PBEsol gives rutile TiO2 with 1 Sn for Ti in 8 formula units (stress-free, space group C2/m, the ideal rutile cell's axes a ≤ b, single domain at 0 K and fixed strain) (remark: the same calculation in r2SCAN+rVV10 missed its lab check; undoped rutile TiO2 comes out much too soft) a c-axis relative permittivity between −1 and +1 MV/cm of 215, an induced polarization ΔPc (E ∥ c, 1 MV/cm) of 18.93 μC/cm2 and an energy storage density at 1 MV/cm along c of 8.21 J/cm³.

LDA gives a rutile cell of 8 TiO2 formula units with substitution of 1 Al for Ti and 1 F for O (pseudomorphic (110) film on SnO2, lowest-energy arrangement identified, space group P1, parent rutile axes, a ≤ b, single-domain constant-strain response at 0 K) (remark: the same calculation in r2SCAN+rVV10 missed its lab check; the cell is polar, so this may be a frozen ferroelectric's response; undoped rutile TiO2 comes out much too soft) an out-of-plane εr between E = −1 and +1 MV/cm of 37.4, an induced out-of-plane polarisation at a field of 1 MV/cm, in the stiffer sense of 3.11 μC/cm2 and an energy stored per unit volume at a through-thickness field of 1 MV/cm of the stiffer polarity of 1.54 J/cm³.

r2SCAN+rVV10 with PBEsol's Born charges and ε∞ predicts that a rutile cell of 8 TiO2 formula units with substitution of 1 Ba for Ti and 2 F for O (minimum-energy arrangement among those tried, cell and ions relaxed to zero stress, Imm2, a ≤ b along the undistorted rutile axes, single-domain state, fixed cell, 0 K) (remark: this method missed its lab check; the rutile cell is partly reconstructed; undoped rutile TiO2 comes out much too soft) has an εr along b between E = −1 and +1 MV/cm of 31.9, an induced dipole moment per unit volume along b at 1 MV/cm (dielectrically stiffer sense) of 2.72 μC/cm2, an energy-storage density W at E = 1 MV/cm (E ∥ b, stiffer polarity) of 1.35 J/cm³, a change in polarization on applying 1 MV/cm along the softer of the ±b directions of 2.75 μC/cm2 and a b-axis energy storage density (ESD) at 1 MV/cm in the softer sense of 1.37 J/cm³.

LDA predicts that rutile TiO2 with 1 In for Ti and 1 Cl for O in 8 formula units (lowest arrangement found, stress-free, space group Cm, the ideal rutile cell's axes a ≤ b, single domain at 0 K and fixed strain) (remark: the same calculation in r2SCAN+rVV10 missed its lab check; the cell is polar, so this may be a frozen ferroelectric's response; undoped rutile TiO2 comes out much too soft) has a dielectric constant along a between fields of ±1 MV/cm of 100, an induced polarization along the a axis at 1 MV/cm for the stiffer field polarity of 6.80 μC/cm2, an energy-storage density W at E = 1 MV/cm (E ∥ a, stiffer sense) of 3.06 J/cm³, an a-axis polarisation induced by a field of 1 MV/cm in the more polarisable sense of 10.77 μC/cm2 and a stored energy density ∫E dP from 0 to 1 MV/cm along a, in the softer sense of 3.11 J/cm³.

r2SCAN+rVV10 with PBEsol's Born charges and ε∞ predicts that rutile TiO2 with 2 Al for Ti and 1 O vacancy in 16 formula units (lowest arrangement found, (101) film strained 50% of the way to the lattice of IrO2, space group Cm, the ideal rutile cell's axes, single domain at 0 K and fixed strain) (remark: this method missed its lab check; the rutile cell can't hold a distortion that may lower it; functionals give different space groups; for one orientation of the dopants; the cell is polar, so this may be a frozen ferroelectric's response; undoped rutile TiO2 comes out much too soft) has an out-of-plane εr between E = −1 and +1 MV/cm of 183, an induced out-of-plane polarisation at a field of 1 MV/cm, in the stiffer sense of 15.79 μC/cm2 and an energy stored per unit volume at a through-thickness field of 1 MV/cm of the stiffer polarity of 5.81 J/cm³.

PBEsol gives rutile TiO2 with 1 Al for Ti and 1 F for O in 8 formula units (lowest arrangement found, (101) film clamped to the lattice of MoO2, space group P1, the ideal rutile cell's axes, single domain at 0 K and fixed strain) (remark: the same calculation in r2SCAN+rVV10 missed its lab check; functionals disagree on how polar it is; for one orientation of the dopants; the cell is polar, so this may be a frozen ferroelectric's response; undoped rutile TiO2 comes out much too soft) an out-of-plane εr between E = −1 and +1 MV/cm of 96.5, an induced out-of-plane polarisation at a field of 1 MV/cm, in the stiffer sense of 7.49 μC/cm2 and an energy stored per unit volume at a through-thickness field of 1 MV/cm of the stiffer polarity of 3.62 J/cm³.

r2SCAN+rVV10 with PBEsol's Born charges and ε∞ gives Zr-substituted perovskite SrTiO3 (6 Zr on Ti sites per 8 formula units) (single-domain crystal at 0 K modeled by one zero-stress SQS, strain held fixed, space group P21, pseudocubic lattice constants a ≤ b ≤ c) (remark: not checked against measurements; the cell is polar, so this may be a frozen ferroelectric's response; omits the quantum motion that keeps real SrTiO3 non-polar) a dielectric constant along a between fields of ±1 MV/cm of 52.7, an electric-field-induced polarisation in the a direction at 1 MV/cm of 4.58 μC/cm2 and an energy stored per unit volume at 1 MV/cm in the a direction of 2.26 J/cm³.

PBEsol predicts that the RP-type layered perovskite Ca2HfO4 ((001) film at 0% biaxial strain, space group Pbca, the ideal Ruddlesden-Popper cell's axes a ≤ b, single domain at 0 K and fixed strain) (remark: not checked against measurements) has an out-of-plane εr between E = −1 and +1 MV/cm of 14.4, an out-of-plane induced polarization at 1 MV/cm of 1.19 μC/cm2 and an out-of-plane energy storage density at 1 MV/cm of 0.60 J/cm³.

PBEsol gives perovskite SrTiO3 with 1 Zn substituting for Ti and 1 O vacancy per 4 formula units (clamped single-domain crystal at 0 K, lowest-energy atomic arrangement found, optimized at zero stress, space group Cm, referred to pseudocubic axes a ≤ b ≤ c) (remark: the same calculation in r2SCAN+rVV10 missed its lab check; the cell is polar, so this may be a frozen ferroelectric's response; omits the quantum motion that keeps real SrTiO3 non-polar) an εr along b between E = −1 and +1 MV/cm of 113, an electric-field-induced polarisation in the b direction under 1 MV/cm of 9.92 μC/cm2 and a dielectric energy density at an applied field of 1 MV/cm in the b direction of 4.47 J/cm³.

LDA predicts that rutile TiO2 with 1 La for Ti and 1 P for Ti in 8 formula units (lowest arrangement found, stress-free, space group P1, the ideal rutile cell's axes a ≤ b, single domain at 0 K and fixed strain) (remark: the same calculation in r2SCAN+rVV10 missed its lab check; the rutile cell is partly reconstructed; undoped rutile TiO2 comes out much too soft) has a c-axis relative permittivity between −1 and +1 MV/cm of 26.0, an induced polarization at 1 MV/cm in the stiffer direction along the c axis of 2.21 μC/cm2, a stored energy density at 1 MV/cm along c (stiffer field polarity) of 1.11 J/cm³, a change in c-axis polarization on applying 1 MV/cm along c with the softer polarity of 2.22 μC/cm2 and a dielectric energy storage density at 1 MV/cm along the more polarizable of the +c and −c directions of 1.11 J/cm³.

LDA predicts that rutile-phase TiO2 ((001) film biaxially strained by +3%, I-4 structure, indexed on the parent rutile cell with a ≤ b, single domain, clamped at constant strain, 0 K) (remark: the same calculation in r2SCAN+rVV10 missed its lab check; undoped rutile TiO2 comes out much too soft) has an out-of-plane εr between E = −1 and +1 MV/cm of 336, an out-of-plane induced polarization at 1 MV/cm of 29.63 μC/cm2 and an out-of-plane energy storage density at 1 MV/cm of 17.10 J/cm³.

LDA predicts that rutile TiO2 with 1 Ti replaced by Si in a supercell of 8 formula units ((101) film coherently strained to MoO2, space group P1, axes of the ideal rutile cell, single domain at 0 K and constant strain) (remark: the same calculation in r2SCAN+rVV10 missed its lab check; the cell is polar, so this may be a frozen ferroelectric's response; undoped rutile TiO2 comes out much too soft) has an out-of-plane εr between E = −1 and +1 MV/cm of 61.5, an induced out-of-plane polarisation at a field of 1 MV/cm, in the stiffer sense of 5.29 μC/cm2 and an energy stored per unit volume at a through-thickness field of 1 MV/cm of the stiffer polarity of 2.63 J/cm³.

r2SCAN+rVV10 with PBEsol's Born charges and ε∞ gives TiO2 in the rutile structure with Al on 2 of the Ti sites and 1 O site left vacant in 16 formula units (lowest arrangement found, (110) film at 0% biaxial strain, space group Fmm2, the ideal rutile cell's axes a ≤ b, single domain at 0 K and fixed strain) (remark: this method missed its lab check; functionals disagree on whether it's polar; for one orientation of the dopants; the cell is polar, so this may be a frozen ferroelectric's response; undoped rutile TiO2 comes out much too soft) an out-of-plane εr between E = −1 and +1 MV/cm of 102, an induced out-of-plane polarisation at a field of 1 MV/cm, in the stiffer sense of 7.88 μC/cm2 and an energy stored per unit volume at a through-thickness field of 1 MV/cm of the stiffer polarity of 3.47 J/cm³.

r2SCAN+rVV10 with PBEsol's Born charges and ε∞ gives Ba-substituted perovskite SrTiO3 (3 Ba on Sr sites per 4 formula units) (lowest arrangement found, (110) film at 0% biaxial strain, space group Pm, pseudocubic axes a ≤ b, single domain at 0 K and fixed strain) (remark: this method missed its lab check; for one orientation of the dopants; the cell is polar, so this may be a frozen ferroelectric's response; omits the quantum motion that keeps real SrTiO3 non-polar) an out-of-plane εr between E = −1 and +1 MV/cm of 54.7, an induced out-of-plane polarisation at a field of 1 MV/cm, in the stiffer sense of 4.02 μC/cm2 and an energy stored per unit volume at a through-thickness field of 1 MV/cm of the stiffer polarity of 1.94 J/cm³.

r2SCAN+rVV10 with PBEsol's Born charges and ε∞ gives the RP-type layered perovskite Sr3Ti2O7 ((001) film at -3% biaxial strain, space group Ccce, the ideal Ruddlesden-Popper cell's axes a ≤ b, single domain at 0 K and fixed strain) (remark: this method missed its lab check) an out-of-plane εr between E = −1 and +1 MV/cm of 38.5, an out-of-plane induced polarization at 1 MV/cm of 3.32 μC/cm2 and an out-of-plane energy storage density at 1 MV/cm of 1.65 J/cm³.

r2SCAN+rVV10 with PBEsol's Born charges and ε∞ predicts that a superlattice of alternating (001) layers of anatase TiO2 and GeO2 (3 and 1 cation planes in turn, stress-free, space group P-4m2, the ideal anatase cell's axes a ≤ b, single domain at 0 K and fixed strain) (remark: this method missed its lab check) has an out-of-plane εr between E = ±1 MV/cm of 17.7, a change in cross-plane polarization from 0 to 1 MV/cm of 1.48 μC/cm2 and a capacitive energy density with an electric field of 1 MV/cm across the layers of 0.75 J/cm³.